[DFT-PBEsol] MnRu2Al (space group I4/mmm), -3% biaxial strain in the (001) plane: a-axis length = 4.050 Å, cell parameter along the c axis = 6.074 Å, density ρ = 9.467 g/cm^3, average nearest-neighbor distance ⟨dNN⟩ = 2.531 Å, minimum first-shell coordination distance d_min of Al = 2.531 Å, distance from Al to its farthest first-shell neighbor = 2.531 Å
[rVV10] germanium selenide (space group P63mc): computed Eg = 0.86 eV [experiment: GeSe (orthorhombic, Pnma): band gap = 1.16 eV]